At the PET-OMat-S (machine-learned potential) level, SnSi4 (R3m) shows a volume per atom of 23.2 A^3/atom. At the GGA-PBE level, PbSiBi2 (R3m) shows an electronic DOS in a window of about ±0.2 eV centered on the Fermi energy of 0.405 states/eV per atom. According to GFN1-xTB (tight binding), In3BP4 (P-43m) has a volume per atom of 22.4 A^3/atom. According to r²SCAN+D3(BJ), ZrSnS2Se2 (Cm) (+1.2% biaxial strain in the (100) plane) has a strain energy Es of 2.806 meV/atom and a ⟨σ∥⟩ (tension positive) of 1.506 GPa. Experiment gives unstrained SiC (33R, R3m) a = 3.073, c = 82.96 Å. Experiment gives unstrained SiC (6H, P63mc) a density of 3.22 g/cm³ (ceramic, hot pressed, 92% 6H with minor other polytypes, minimal porosity). According to DFT-LDA, 33R-silicon carbide (R3m) (-1% uniaxial deformation along [1-100]) has a lattice parameter c of 82.84 Å, a ρ of 3.281 g/cm³, a nearest-neighbor distance averaged over all atoms of 1.868 Å, a smallest first-neighbour distance of silicon of 1.867 Å, a longest Si–neighbour distance in the first coordination sphere of 1.886 Å and a strain averaged over the two transverse directions of 0.156 %. At the HSE06@PBE level, ZnSnO2 (P4mm) shows a calculated band-gap energy of 2.23 eV. According to PET-OMat-S (machine-learned potential), ordered ZnMnAs0.5Sb0.5 (P4mm) has a K0 of 17 GPa. According to vdW-DF2, rhombohedral BiAlO3 (R3c) (+2.4% uniaxial strain along [0001], other dimensions held) has an average electron effective mass of 0.42 m_0.